DFT results

Task: estimate the r2SCAN+rVV10 result for one HF molecule in borosilicate glass with four B to 15 Si (modelled as Si30B8O72) (at one cell's bottleneck, in a ring of 6 Si, 1 B and 7 O atoms, centred 2.13 Å from the nearest atom of the undisturbed glass, closest contact H to O 1.59 Å, at the transition state) (remark: the glass is a bond-switching model; one of the path's saddles is unconfirmed, so the barrier may be too low).
Answer: harmonic wavenumber of the guest with the glass held still (highest mode) 3520 cm-1, harmonic wavenumber of the guest with the glass held still (2nd highest mode) 790 cm-1, harmonic wavenumber of the guest with the glass held still (3rd highest mode) 660 cm-1, harmonic wavenumber of the guest with the glass held still (4th highest mode) 270 cm-1 and harmonic wavenumber of the guest with the glass held still (5th highest mode) 180 cm-1

Task: estimate the r2SCAN+rVV10 result for one N2 molecule in amorphous phase of LaAlO₃ (site of lowest insertion energy in one supercell, nearest atom of the unperturbed glass 2.17 Å from its center, tightest contact N–O 2.69 Å, thermal motion neglected) (remark: a learned potential made the glass; bonds of the glass change; counted from a lower form of the glass).
Answer: harmonic wavenumber of the guest with the glass held still (highest mode) 2420 cm-1, harmonic wavenumber of the guest with the glass held still (2nd highest mode) 270 cm-1, harmonic wavenumber of the guest with the glass held still (3rd highest mode) 220 cm-1, harmonic wavenumber of the guest with the glass held still (4th highest mode) 190 cm-1, harmonic wavenumber of the guest with the glass held still (5th highest mode) 170 cm-1 and harmonic wavenumber of the guest with the glass held still (6th highest mode) 100 cm-1

Q: What does r2SCAN+rVV10 give for one NH3 molecule in amorphous phase of GeS₂ (site of lowest insertion energy in one supercell, nearest atom of the unperturbed glass 2.14 Å from its center, tightest contact N–Ge 1.99 Å, thermal motion neglected) (remark: a learned potential made the glass; bonds of the glass change)?
A: The harmonic wavenumber of the guest with the glass held still (highest mode) is 3460 cm-1, the harmonic wavenumber of the guest with the glass held still (2nd highest mode) is 3250 cm-1, the harmonic wavenumber of the guest with the glass held still (3rd highest mode) is 3170 cm-1, the harmonic wavenumber of the guest with the glass held still (4th highest mode) is 1590 cm-1, the harmonic wavenumber of the guest with the glass held still (5th highest mode) is 1560 cm-1 and the harmonic wavenumber of the guest with the glass held still (6th highest mode) is 1310 cm-1.

Task: estimate the r2SCAN+rVV10 result for one Ne atom in amorphous ZrSiO4 (at one cell's lowest site, centred 2.55 Å from the nearest atom of the undisturbed glass, closest contact Ne to O 2.64 Å, at rest) (remark: a learned potential made the glass).
Answer: harmonic wavenumber of the guest with the glass held still (highest mode) 170 cm-1, harmonic wavenumber of the guest with the glass held still (2nd highest mode) 90 cm-1 and harmonic wavenumber of the guest with the glass held still (3rd highest mode) 70 cm-1

Task: estimate the r2SCAN+rVV10 result for one He atom in amorphous phase of MgAl₂O₄ (at one cell's bottleneck, in a ring of 3 Al, 1 Mg and 4 O atoms, centred 1.79 Å from the nearest atom of the undisturbed glass, closest contact He to Al 1.87 Å, at the transition state) (remark: a learned potential made the glass).
Answer: harmonic wavenumber of the guest with the glass held still (highest mode) 830 cm-1 and harmonic wavenumber of the guest with the glass held still (2nd highest mode) 690 cm-1

Q: What does r2SCAN+rVV10 give for one Ne atom in amorphous phase of HfAl₂O₅ (at one cell's bottleneck, in a ring of 3 Al, 1 Hf and 4 O atoms, centred 2.01 Å from the nearest atom of the undisturbed glass, closest contact Ne to O 2.18 Å, at the transition state) (remark: a learned potential made the glass; bonds of the glass change)?
A: The harmonic wavenumber of the guest with the glass held still (highest mode) is 460 cm-1 and the harmonic wavenumber of the guest with the glass held still (2nd highest mode) is 370 cm-1.

Task: estimate the r2SCAN+rVV10 result for one H2 molecule in amorphous phase of In₂O₃ (site of lowest insertion energy in one supercell, nearest atom of the unperturbed glass 2.22 Å from its center, tightest contact H–O 2.10 Å, thermal motion neglected) (remark: a learned potential made the glass; for the intact gas, which may also react with the glass).
Answer: harmonic wavenumber of the guest with the glass held still (highest mode) 4130 cm-1, harmonic wavenumber of the guest with the glass held still (2nd highest mode) 800 cm-1, harmonic wavenumber of the guest with the glass held still (3rd highest mode) 750 cm-1, harmonic wavenumber of the guest with the glass held still (4th highest mode) 620 cm-1, harmonic wavenumber of the guest with the glass held still (5th highest mode) 530 cm-1 and harmonic wavenumber of the guest with the glass held still (6th highest mode) 350 cm-1

Q: What does r2SCAN+rVV10 give for one H2O molecule in amorphous phase of GeO₂ (at the TS, bottleneck of one cell, d(center–nearest atom) = 2.01 Å in the unperturbed host, guest–host d_min = 1.93 Å for H···O) (remark: a learned potential made the glass; one of the path's saddles is unconfirmed, so the barrier may be too low; a lower path may be missing)?
A: The harmonic wavenumber of the guest with the glass held still (7th highest mode) is 230 cm-1 and the harmonic wavenumber of the guest with the glass held still (8th highest mode) is 210 cm-1.

Task: estimate the r2SCAN+rVV10 result for one H2 molecule in amorphous phase of Na₂Si₂O₅ (at one cell's bottleneck, in a ring of 3 Na, 3 Si and 6 O atoms, centred 0.63 Å from the nearest atom of the undisturbed glass, closest contact H to O 1.94 Å, at the transition state) (remark: a learned potential made the glass; bonds of the glass change; the top is approximate, as no saddle converged).
Answer: harmonic wavenumber of the guest with the glass held still (highest mode) 4230 cm-1, harmonic wavenumber of the guest with the glass held still (2nd highest mode) 820 cm-1, harmonic wavenumber of the guest with the glass held still (3rd highest mode) 660 cm-1, harmonic wavenumber of the guest with the glass held still (4th highest mode) 560 cm-1 and harmonic wavenumber of the guest with the glass held still (5th highest mode) 410 cm-1

Q: What does r2SCAN+rVV10 give for one H2O molecule in amorphous phase of La₂Si₂O₇ (site of lowest insertion energy in one supercell, nearest atom of the unperturbed glass 1.77 Å from its center, tightest contact H–O 1.46 Å, thermal motion neglected) (remark: a learned potential made the glass; bonds of the glass change; for the intact gas, which may also react with the glass; the energy may include a settling of the glass; a lower site may be missing)?
A: The harmonic wavenumber of the guest with the glass held still (highest mode) is 3060 cm-1, the harmonic wavenumber of the guest with the glass held still (2nd highest mode) is 2480 cm-1, the harmonic wavenumber of the guest with the glass held still (3rd highest mode) is 1540 cm-1, the harmonic wavenumber of the guest with the glass held still (4th highest mode) is 1100 cm-1, the harmonic wavenumber of the guest with the glass held still (5th highest mode) is 940 cm-1 and the harmonic wavenumber of the guest with the glass held still (6th highest mode) is 860 cm-1.

Q: What does r2SCAN+rVV10 give for one triplet O2 molecule in amorphous phase of HfO₂ (at one cell's bottleneck, in a ring of 4 Hf and 4 O atoms, centred 1.77 Å from the nearest atom of the undisturbed glass, closest contact O to O 2.09 Å, at the transition state) (remark: a learned potential made the glass; the search can miss sites where the gas takes an electron or reacts; for the intact gas, which may also react with the glass; the gas is partly an ion, which semilocal DFT favours; some of the gas's spin passes to the glass; a lower path may be missing)?
A: The harmonic wavenumber of the guest with the glass held still (highest mode) is 930 cm-1, the harmonic wavenumber of the guest with the glass held still (2nd highest mode) is 430 cm-1, the harmonic wavenumber of the guest with the glass held still (3rd highest mode) is 390 cm-1, the harmonic wavenumber of the guest with the glass held still (4th highest mode) is 330 cm-1 and the harmonic wavenumber of the guest with the glass held still (5th highest mode) is 300 cm-1.

Task: estimate the r2SCAN+rVV10 result for one N2 molecule in amorphous phase of MgSiO₃ (site of lowest insertion energy in one supercell, nearest atom of the unperturbed glass 2.6 Å from its center, tightest contact N–Mg 2.19 Å, thermal motion neglected) (remark: a learned potential made the glass; bonds of the glass change).
Answer: harmonic wavenumber of the guest with the glass held still (highest mode) 2480 cm-1, harmonic wavenumber of the guest with the glass held still (2nd highest mode) 300 cm-1, harmonic wavenumber of the guest with the glass held still (3rd highest mode) 270 cm-1, harmonic wavenumber of the guest with the glass held still (4th highest mode) 250 cm-1, harmonic wavenumber of the guest with the glass held still (5th highest mode) 220 cm-1 and harmonic wavenumber of the guest with the glass held still (6th highest mode) 150 cm-1